PBEsol predicts that La8As3NS3 [R-3m, no. 166] has an average volume per atom of 27.3 Å³ per atom.